Simulation summary

Calculations on Br6GaY in Fm-3m with HSE06 yield a νH of 0.290, a polycrystalline longitudinal elastic wave velocity vl of 4.012 km s⁻¹, a transverse elastic wave velocity in the polycrystal of 2.181 km s⁻¹ and a Debye characteristic temperature from elastic data of 216.6 K.